GGA-PBEsol gives lead hafnium niobium oxide (Pb2HfNbO6) (Fm-3m) a density of electronic states g(E) within roughly 0.2 eV on either side of the Fermi level of 0.414 states/eV per atom. SevenNet-0 (machine-learned potential) predicts that LaPb$_{3}$Rh (No. 107) (remark: doubtful: it relaxed to a cell whose proportions differ from the given one's by over 8%) has an average volume per atom of 28.4 Å^3/atom. GGA-PBE gives Pb$_{4}$S$_{2}$SeTe (No. 65) (-2% uniaxial strain along [010]) an average volume per atom of 29.9 Å^3/atom. GGA-PBE gives HfO$_{4}$Zr (No. 119) an elastic tensor component C$_{33}$ of 217.7 GPa, an elastic tensor component C$_{44}$ of 25.92 GPa, a Poisson's ratio from the Hill-averaged bulk and shear moduli of 0.384, an aggregate compressional wave velocity V$_{P}$ of 6.095 km s⁻¹, a polycrystalline shear wave velocity of 2.644 km s⁻¹ and a Debye temperature derived from elastic moduli of 365.7 K. Measurements on MoO3 (Pnma) find a Debye temperature of 340 K (calorimetric, specific heat). r²SCAN gives ReO3-type MoO$_{3}$ (No. 221) a Poisson's ratio from the Hill-averaged bulk and shear moduli of 0.274, an aggregate compressional wave velocity V$_{P}$ of 9.493 km s⁻¹, a polycrystalline shear wave velocity of 5.301 km s⁻¹ and a Debye temperature derived from elastic moduli of 735.9 K. HSE06@PBE predicts that a nanosheet of MoSSe (remark: doubtful) has a VBM depth below vacuum of 5.39 eV. DFT-LDA gives zinc-blende MgSe (No. 216) an average volume per atom of 25.3 Å^3/atom. rev-vdW-DF2 predicts that CrSBr (Pmmn) (-1.6% uniaxial strain along [001]) has an average volume per atom of 21.8 Å^3/atom. GGA-PBE gives SnWO5 (Pmc21) an average volume per atom of 18.1 Å^3/atom. SevenNet-l3i5 (machine-learned potential) predicts that ferroelectric LiNbO$_{3}$ has an energy relative to the R-3c phase of -30.11 meV/atom. GGA-PBEsol predicts that B3 OZn (+3% biaxial strain in the (111) plane) has a lowest ω$_{opt}$(Γ) (< 0 if imaginary) of 352.8 cm⁻¹. rigid-ion Morse (force field) predicts that Ba3ZrTi2O9 (Cmm2) (+0.8% biaxial strain in the (100) plane) (remark: doubtful) has a strain-induced change in total energy of 1.812 meV/atom and a mean biaxial stress (tension positive) of 2.677 GPa.